We ran HSE06 hybrid DFT on ordered Ba₀.₅Sr₀.₅O₂ (C2/m) and found that its computed band gap is 4.7 eV.
When SO3 (P-421c) (at 4 GPa) is calculated with HSE06+D3(BJ), the computed smallest direct gap is 7.721 eV.